First-principles data

optB88-vdW gives Pt2AgGa2 (100) (P4/mbm) (11.1 Å thick layer) a computed band gap of 0.00 eV. hybrid DFT (HSE06) gives a thin film exposing the (110) face of Ta4VMo (thickness ~9 Å, Nb replacing the outermost V atoms) a computed band gap of 0.00 eV. hybrid DFT (HSE06) gives Fe2CoNi3 (11-20) (P-3m1) (6.2 Å thick layer) (remark: doubtful: the cells may be in different spin or electronic states, so their differences needn't come from the stated change) a workfunction of 4.06 eV. DFT (LDA) gives a 2D slab of PbZnTe2 (P3m1) (2-layer slab) a hole effective mass (harmonic mean over directions) of 0.785 m_0. DFT (PBEsol) gives a thin film exposing the (100) face of Mg6AuGa (~7 Å thick ({110} of the parent tetragonal lattice), outermost Mg replaced by Cd) a workfunction of 4.24 eV. hybrid DFT (HSE06) predicts that the (100) surface of CuInS2 (Pnma) (19.2 Å film) has a computed Eg (direct) of 1.651 eV. Measurements on bulk CuInS2 (chalcopyrite, I-42d) find a band gap of 1.53 eV (300 K). hybrid DFT (HSE06) gives Na_Ti in ramsdellite TiO2 (substituted fraction x = 1/8) a computed largest Eg near the Fermi energy of 1.957 eV, a computed energy gap between occupied and unoccupied states of 1.957 eV, a total spin moment per cell of 3 μB and a maximum atom-resolved spin moment of 1.011 μB. Experimentally, undoped TiO2 (phase not stated) has a band gap of 3.2 eV (pure). DFT (PBEsol) predicts that Al_Si (7-fold site) in Pd2AuSi4 (R-3m) (substituted fraction x = 1/28) has an energy of substitution of -0.55 eV.